DFT results

| formula | symmetry | theory | formation enthalpy [eV per atom] |
|---|---|---|---|
| Sc2Mo4Cu3C3 | C2/c, monoclinic | DFT (r2SCAN) | -0.23 |
| Sc3Zr2N4 | C2/m, monoclinic | DFT (r2SCAN) | -1.86 |
| Hf4PN3 | P63/mmc | DFT (r2SCAN) | -1.70 |
| Cs2Cd2S3 | C2/m, monoclinic | r2SCAN+rVV10 | -1.10 |
| La2MgPt2Al3 | Cm, monoclinic | DFT (r2SCAN) | -0.93 |
| Li4Ba2InSb3 | P-4m2 | r2SCAN+rVV10 | -0.85 |
| Ba2Au3Si | Pmm2, orthorhombic | DFT (r2SCAN) | -0.72 |
| Rb2Mg3S4 | Ibam, orthorhombic | r2SCAN+rVV10 | -1.60 |
| PbPdH2F8 | C2/m | r2SCAN+rVV10 | -1.80 |
| ScMo2Al | P4mm, tetragonal | DFT (r2SCAN) | -0.21 |
| Y2Pt4Ga3Ge | P-4m2, tetragonal | DFT (r2SCAN) | -1.02 |
| Cs2TiP4O13 | P-1, triclinic | DFT (r2SCAN) | -2.58 |
| C11H9CdN7O4 | P-1, triclinic | r2SCAN+rVV10 | -0.07 |
| HoRh6Ge4 | P-6m2, hexagonal | DFT (r2SCAN) | -0.78 |
| Sn4SbP2 | R-3m | r2SCAN+rVV10 | 0.01 |
| V6CoRu5 | Immm, orthorhombic | DFT (r2SCAN) | -0.29 |
| B2 TiTc | - | DFT (r2SCAN) | -0.53 |
| NbPdB | Cmcm, orthorhombic | DFT (r2SCAN) | -0.65 |
| Cs3NpPu3Te8 | R-3m, rhombohedral | r2SCAN+rVV10 | -1.38 |
| Y3RhIn3Sn2 | P-62m, hexagonal | DFT (r2SCAN) | -0.77 |
| NbMnIr6 | P-6m2 | DFT (r2SCAN) | -0.42 |
| C16H18Au2Cl2S2 | P21/c, monoclinic | r2SCAN+rVV10 | -0.08 |
| Sr2Au3In2 | Cmcm, orthorhombic | DFT (r2SCAN) | -0.71 |
| Tl3TaSeS3 | R3m, rhombohedral | r2SCAN+rVV10 | -0.76 |